DFT results

[PBEsol] perovskite SrHfO3 with 1 Hf replaced by In and 1 O by F in a supercell of 8 formula units, minimum-energy configuration among those sampled, fully optimized, P1 symmetry, a ≤ b ≤ c in pseudocubic notation (remark: not checked against measurements; includes local shifts around the defects): mean polar displacement of Hf along a = 0.001 Å, mean polar displacement of Hf along b = 0.005 Å, mean polar displacement of Hf along c = 0.017 Å, ionic polarization from formal charges = 1.4 μC/cm²